First-principles data

| Crystal | Symmetry | System | Theory | Remark | Result | expt. |
|---|---|---|---|---|---|---|
| NaZnAsO4 | I-4, no. 82 | - | PBEsol+D3(BJ) | - | average electronic part of the relative permittivity 2.915; orientationally averaged refractive index in the long-wavelength limit 1.707; ne − no 0.024 | - |
| RbBaSrO6Br | R3m | - | PBEsol | doubtful | average electronic part of the relative permittivity 3.574; orientationally averaged refractive index in the long-wavelength limit 1.890 | - |
| Ag4TeS7 | P1, no. 1 | - | PBEsol | doubtful | average electronic part of the relative permittivity 9.770; orientationally averaged refractive index in the long-wavelength limit 3.126 | - |
| sphalerite (ZnS) | - | - | AK13 | - | average electronic part of the relative permittivity 4.798; orientationally averaged refractive index in the long-wavelength limit 2.191; ne − no 0.000 | electronic permittivity = 5.1 (cubic, 298 K), refractive index = 2.36 (β, single crystal, at 600 nm); ZnS (wurtzite, P63mc): size of the birefringence = 0.004 (single crystal, at 1400 nm) |
| La2YLuO6 | P-6m2, no. 187 | - | PBEsol | - | average electronic part of the relative permittivity 3.697; orientationally averaged refractive index in the long-wavelength limit 1.923; ne − no 0.263 | - |
| ScHOSe | P21/m | - | BLYP | - | average electronic part of the relative permittivity 7.012; orientationally averaged refractive index in the long-wavelength limit 2.648 | - |
| CsAlBiH | P3m1, no. 156 | - | r2SCAN | doubtful | average electronic part of the relative permittivity 8.216; orientationally averaged refractive index in the long-wavelength limit 2.866 | - |
| LaInF6 | Fm-3m, no. 225 | - | PBEsol | - | average electronic part of the relative permittivity 2.058; orientationally averaged refractive index in the long-wavelength limit 1.435; ne − no 0.000 | - |
| MgCdZn2Te2Se2 | C2, no. 5 | - | PBEsol | doubtful | average electronic part of the relative permittivity 7.471; orientationally averaged refractive index in the long-wavelength limit 2.733 | - |
| AgHfNbO5 | C2/c | - | r2SCAN+D3(BJ) | - | average electronic part of the relative permittivity 3.984; orientationally averaged refractive index in the long-wavelength limit 1.996 | - |
| MgBe2SeS2 | Cc, no. 9 | - | r2SCAN+D4 | - | average electronic part of the relative permittivity 4.751; orientationally averaged refractive index in the long-wavelength limit 2.180 | - |
| Na4H4TeSSe2 | Cm, no. 8 | - | PBEsol | - | average electronic part of the relative permittivity 4.125; orientationally averaged refractive index in the long-wavelength limit 2.031 | - |
| CuSbTe2 | Pnma | - | PBEsol | doubtful | average electronic part of the relative permittivity 26.45; direction-averaged lattice contribution to the thermal conductivity at room temperature 1.015 W m-1 K-1; mean κ_lat of the monoisotopic crystal at room temperature 1.018 W m-1 K-1; orientationally averaged refractive index in the long-wavelength limit 5.143 | CuSbTe2 (phase not stated): thermal conductivity = 1.34 W/(m K) |
| CdTl2Cl2 | I4/mmm | - | PBEsol | - | average electronic part of the relative permittivity 5.615; orientationally averaged refractive index in the long-wavelength limit 2.370 | - |
| K4ZnBiSb | R3m, no. 160 | - | PBEsol | doubtful | average electronic part of the relative permittivity 5.749; orientationally averaged refractive index in the long-wavelength limit 2.398 | - |
| ScAsS2 | P1, no. 1 | - | PBEsol | doubtful | average electronic part of the relative permittivity 9.238; orientationally averaged refractive index in the long-wavelength limit 3.039 | - |
| monoclinic BaPbO3 | - | at the lattice parameters of SrPbO3 | PBEsol | doubtful | average electronic part of the relative permittivity 5.290; orientationally averaged refractive index in the long-wavelength limit 2.300 | - |
| Na3TaSe4 | I-42m, no. 121 | - | r2SCAN | - | average electronic part of the relative permittivity 3.594; orientationally averaged refractive index in the long-wavelength limit 1.896; ne − no -0.015 | - |
| Fr3At2IBr3Cl3 | Cm, no. 8 | - | r2SCAN+D3(BJ)-ATM | - | average electronic part of the relative permittivity 3.417; orientationally averaged refractive index in the long-wavelength limit 1.849 | - |
| CuScCl4 | I-4 | - | PBEsol | doubtful: it relaxed to a cell whose proportions differ from the given one's by over 8% | average electronic part of the relative permittivity 3.713; orientationally averaged refractive index in the long-wavelength limit 1.927; ne − no 0.118 | - |
| Ca4MgZnP2As2 | Cm, no. 8 | - | PBEsol | doubtful | average electronic part of the relative permittivity 9.579; orientationally averaged refractive index in the long-wavelength limit 3.095 | - |
| Mg4ZnS4Te | I-4, no. 82 | - | r2SCAN | - | average electronic part of the relative permittivity 4.407; orientationally averaged refractive index in the long-wavelength limit 2.099; ne − no -0.002 | - |
| MgCd4S2Se3 | R3m, no. 160 | - | PBEsol | doubtful | average electronic part of the relative permittivity 6.732; orientationally averaged refractive index in the long-wavelength limit 2.595 | - |
| Zn2SSe | I-42d, no. 122 | - | r2SCAN | - | average electronic part of the relative permittivity 5.915; orientationally averaged refractive index in the long-wavelength limit 2.432; ne − no 0.002 | - |
| CaPdF6 | Fm-3m, no. 225 | - | LDA | - | average electronic part of the relative permittivity 2.364; orientationally averaged refractive index in the long-wavelength limit 1.538; ne − no 0.000 | - |
| Zn4Se2STe | Pm, no. 6 | - | PBEsol | doubtful | average electronic part of the relative permittivity 7.508; orientationally averaged refractive index in the long-wavelength limit 2.740 | - |
| Fr2S3 | Cmc21, no. 36 | - | r2SCAN | - | average electronic part of the relative permittivity 3.599; orientationally averaged refractive index in the long-wavelength limit 1.897 | - |
| Sr3As2 | P-3m1, no. 164 | - | PBEsol | doubtful | average electronic part of the relative permittivity 8.858; direction-averaged lattice contribution to the thermal conductivity at room temperature 1.771 W m-1 K-1; 300 K lattice thermal conductivity (LTC) transverse to the c axis 1.765 W m-1 K-1; κL along the c axis at room temperature 1.785 W m-1 K-1; mean κ_lat of the monoisotopic crystal at room temperature 1.772 W m-1 K-1; orientationally averaged refractive index in the long-wavelength limit 2.976 | - |
| Ti3Pt3SnSi2 | Imm2, no. 44 | - | PBEsol | doubtful | average electronic part of the relative permittivity 18.81; direction-averaged lattice contribution to the thermal conductivity at room temperature 17.68 W m-1 K-1; mean κ_lat of the monoisotopic crystal at room temperature 18.05 W m-1 K-1; orientationally averaged refractive index in the long-wavelength limit 4.337 | - |
| Al2BP2As | I-4m2 | - | PBEsol | doubtful | average electronic part of the relative permittivity 10.38; direction-averaged lattice contribution to the thermal conductivity at room temperature 25.20 W m-1 K-1; 300 K lattice thermal conductivity (LTC) transverse to the c axis 29.59 W m-1 K-1; mean κ_lat of the monoisotopic crystal at room temperature 25.34 W m-1 K-1; orientationally averaged refractive index in the long-wavelength limit 3.223 | - |
| Mg4CdZnO6 | P-3m1, no. 164 | - | HLE16 | - | average electronic part of the relative permittivity 3.309; orientationally averaged refractive index in the long-wavelength limit 1.819; ne − no 0.011 | - |
| GeS2 | Pna21, no. 33 | - | r2SCAN+D3(BJ) | - | average electronic part of the relative permittivity 5.467; orientationally averaged refractive index in the long-wavelength limit 2.338 | GeS2 (amorphous): refractive index = 2.2 (at 589 nm) |